DFT results

* IGZO [R3m], Al_Zn center, ordered model, charge +1: HSE (remark: its small supercell probably lowers the symmetry) Al–O distance to the 3 nearest O neighbors 1.81 Å, radial force constant kr between Al and each of its 3 nearest O neighbours 10.0 eV/Å², separation between aluminum and its 4th closest neighboring oxygen atom 1.82 Å, bond-stretching force constant k between Al and its 4th closest O atom 8.4 eV/Å², separation between aluminum and its 5th closest neighboring oxygen atom 2.50 Å, bond-stretching force constant k between Al and its 5th closest O atom -2.7 eV/Å²
* monoclinic zirconium(IV) oxide [P21/c], Al_Zr center, charge -1: GGA-PBEsol d(Al–O) to the closest O atom 1.87 Å, Al–O stretching force constant for the nearest O atom 4.9 eV/Å², interatomic distance r_Al–O (2nd nearest O) 1.94 Å, bond-stretching force constant between aluminum and its 2nd closest oxygen atom 2.6 eV/Å², d(Al–O) for the 3rd nearest O atom 1.97 Å, k_stretch(Al–O) for the 3rd nearest O 0.6 eV/Å²
* beta-gallium sesquioxide, Al_Ga center, tetrahedral Ga site, neutral: r²SCAN Al–O distance to the 3 nearest O neighbors 1.77 Å, radial force constant kr between Al and each of its 3 nearest O neighbours 13.7 eV/Å², separation between aluminum and its 4th closest neighboring oxygen atom 1.80 Å, bond-stretching force constant k between Al and its 4th closest O atom 10.6 eV/Å²
* α-aluminum(III) oxide: GGA-PBEsol Al–O distance to the 3 nearest O neighbors 1.86 Å, radial force constant kr between Al and each of its 3 nearest O neighbours 6.4 eV/Å², distance from Al to each of its 4th through 6th closest O neighbors 1.97 Å, bond-stretching force constant k between Al and its 4th through 6th closest O atoms 1.6 eV/Å²
* bixbyite In2O3 [Ia-3], Al on In's site, S6-symmetric In site, neutral: GGA-PBEsol Al–O distance to the 6 nearest O neighbors 1.99 Å, radial force constant kr between Al and each of its 6 nearest O neighbours 1.2 eV/Å²